[r2SCAN meta-GGA] orthorhombic Ga2MgBaSi [Imm2, orthorhombic]: Drude plasma frequency = 2.68 eV, RMS Fermi velocity = 5.45 ×10⁵ m/s, bulk resistivity × electron mean free path = 39.9 ×10⁻¹⁶ Ω m², minimum plasma frequency = 2.14 eV, ωp,max = 3.18 eV, figure of merit ρλ along the optimal transport axis = 29.7 ×10⁻¹⁶ Ω m²